H-decorated Pt_Si near the interface of a HfO<sub>2</sub>/SiO<sub>2</sub> stack on Si<sub>0.75</sub>Ge<sub>0.25</sub>(001) strained to the Si lattice, 3.1 Å into Si<sub>0.75</sub>Ge<sub>0.25</sub> from interface 1 (top (001) face of Si<sub>0.75</sub>Ge<sub>0.25</sub>, in contact with SiO<sub>2</sub>)
functional: r2SCAN
remark: one site in one model; not checked against measurements
transition level above valence band of Si0.75Ge0.25 (0/-1): 0.07 eV

interstitial O near the interface of SiO2 on Si0.75Ge0.25(001) strained to Si, 1.7 Å into the Si0.75Ge0.25 from interface 1, bonded to 3 Si at charge +2, bonded to 2 Si at charge 0
functional: HSE06
remark: one site in one model; one charge is only metastable; its rebonding leaves an atom further out short of a bond; this method missed its lab check
transition level above valence band of Si0.75Ge0.25 (+1/0): -1.34 eV
transition level below conduction band of Si0.75Ge0.25 (+1/0): 2.25 eV
transition level above valence band of amorphous SiO2 (+1/0): 2.40 eV
transition level below conduction band of amorphous SiO2 (+1/0): 5.07 eV